{"compound": "gas-phase oxidative addition Mo(CH2CHCH2)Cp(CO) + CH3CH2I → Mo(CH2CHCH2)(C2H5)CpI(CO)", "method": "PBE0-D3(BJ)//ωB97X-D3(BJ)", "remark": "the same calculation in ωB97M-V missed its lab check on activation energies; backside and radical paths weren't searched", "enthalpy of activation at 298 K (singlet pathway, from separated reactants) [kJ mol⁻¹]": 47.9}
{"compound": "the gas-phase silylation HfF4 + SiH2Cl2 → Hf(SiHCl2)F3 + HF", "method": "CCSD(T)//ωB97X-D3(BJ)", "remark": "not checked against measurements; the saddle lies below the separated products; its basis overbinds saddles with such heavy atoms, so the barrier is probably too low", "enthalpy of activation at 298 K (singlet pathway, from separated reactants) [kJ mol⁻¹]": 201.9}
{"compound": "the gas-phase protolysis B(CH3)3 + HCOOH → B(CH3)2(OCHO) + CH4", "method": "ωB97M-V//ωB97X-D3(BJ)", "remark": "this method missed its lab check on activation energies", "enthalpy of activation at 298 K (singlet pathway, from separated reactants) [kJ mol⁻¹]": 34.5}
{"compound": "the gas-phase reaction Zn(OEt)2 + H2S → Zn(OEt)(SH) + EtOH", "method": "ωB97M-V//PBE0-D3(BJ)", "remark": "not checked against measurements; the reactants first form a complex; the barrier from the reactants' complex may be much higher", "one-step enthalpic barrier at 298 K, measured from the isolated reactants [kJ mol⁻¹]": -16.4, "apparent Gibbs free energy barrier of the single step at 298 K and 1 bar, relative to infinitely separated reactants [kJ mol⁻¹]": 29, "apparent Gibbs free energy barrier of the single step at 500 K and 1 bar, relative to infinitely separated reactants [kJ mol⁻¹]": 61, "apparent Gibbs free energy barrier of the single step at 700 K and 1 bar, relative to infinitely separated reactants [kJ mol⁻¹]": 92}
{"compound": "the gas-phase silylation TaF5 + Si2Cl6 → Ta(SiCl3)F4 + SiCl3F", "method": "ωB97M-V//ωB97X-D3(BJ)", "remark": "not checked against measurements", "enthalpy of activation at 298 K (singlet pathway, from separated reactants) [kJ mol⁻¹]": 115.6}
{"compound": "gas-phase reaction HfH4 + H2O → HfH3(OH) + H2", "method": "ωB97M(2)//PBE0-D3(BJ)", "remark": "not checked against measurements; the reactants first form a complex; the barrier from the reactants' complex may be much higher", "one-step enthalpic barrier at 298 K, measured from the isolated reactants [kJ mol⁻¹]": -55.9}
{"compound": "gas-phase reaction cod → cyclo[CH2CHCHCH2CHCHCHCH] + H2", "system": "cod: 1,5-cyclooctadiene", "method": "RPBE//PBE0-D3(BJ)", "remark": "the same calculation in ωB97M-V missed its lab check on main-group barriers", "enthalpy of activation at 298 K for a single step [kJ mol⁻¹]": 244.1}
{"compound": "gas-phase reaction Ru(C2H5)Cp(CO)2 + Si(NH2)4 → Ru(NHSi(NH2)3)(C2H5)(CO)2 + CpH", "system": "second reactant: a molecular model of an amino group; surface modeled: silicon nitride", "method": "PW6B95-D3(BJ)//ωB97X-D3(BJ)", "remark": "not checked against measurements; the saddle lies below the separated products; another of the model's groups binds in the highest saddle, which may lie too low", "enthalpy of activation at 298 K (singlet pathway, from separated reactants) [kJ mol⁻¹]": 95.9}